According to WC, tetragonal VPt₁₂Zn₃ (P4/mmm) (remark: doubtful: it includes the strain energy of another functional's geometry) has a formation energy from the elements of -0.39 eV atom⁻¹.
At the PBEsol level, orthorhombic SrAg₂SnS₄ (I222) shows a formation energy from the elements of -0.74 eV atom⁻¹.
At the LDA level, a 2D slab of monoclinic W₂Mo₃S₉Se (Cm) (1 layer) (remark: doubtful: it includes the strain energy of another functional's geometry) shows a formation energy from the elements of -0.98 eV atom⁻¹.
At the PBEsol level, tetragonal GdCuOSe (P4/nmm) shows a formation energy from the elements of -2.01 eV atom⁻¹.